DFT results

Compound	Symmetry	System	Functional	Result
AlPtTi	P63/mmc	neutral Pt-site vacancy, 36-atom supercell	OFR2	density of states within about 0.4 eV of the Fermi level 0.744 states/eV per atom
Sr2MgAl7	P-4m2	-	MS-PBEl	density of states within about 0.4 eV of the Fermi level 0.235 states/eV per atom
A15 Nb3Ge	Pm-3n	Sn substituting for Ge, 1 in 8	DFT (r2SCAN)	density of states within about 0.4 eV of the Fermi level 1.041 states/eV per atom
CrMnRh6	P-6m2	neutral interstitial B atom, 24-atom supercell	DFT (r2SCAN)	density of states within about 0.4 eV of the Fermi level 1.134 states/eV per atom; spin polarisation near the Fermi level 35.51 %; net spin moment of the cell 15.5 μB; largest spin moment on one atom 3.830 μB
AgAl3Sc4	Pmmm	neutral Al antisite on the Sc site (next to 4 Ag and 4 Al), 32-atom supercell	DFT (LDA)	density of states within about 0.4 eV of the Fermi level 0.696 states/eV per atom
Pt2SSe2Te	Cm	N substituting for S (site 1 of 2), 1 in 6	rVV10	density of states within about 0.4 eV of the Fermi level 0.288 states/eV per atom
B5GaP6	Cm	neutral B antisite on the P site (site 3 of 6), 24-atom supercell	DFT-PBEsol	density of states within about 0.4 eV of the Fermi level 0.154 states/eV per atom
La3O6Zn	Cmc21	Ga atom occupying a Zn lattice site, 1 out of 4	mBEEF	density of states within about 0.4 eV of the Fermi level 0.799 states/eV per atom